DFT results

| Crystal | Space group | Method | Remark | Result |
|---|---|---|---|---|
| AuYS2 | #166 | r²SCAN+rVV10 | - | mean atomic volume 26.3 Å³/atom |
| TlHo2(AsO4)3 | C2/c | r²SCAN+rVV10 | 4f moments left out | magnetic moment 0.00 μB/atom |